Simulation summary

r²SCAN run on Sr4Rh2TiO9 in P321, No. 150 finished: K_0 = 117 GPa
r²SCAN run on Pd2Zn3Si in Fd-3m, No. 227 finished: K_0 = 138 GPa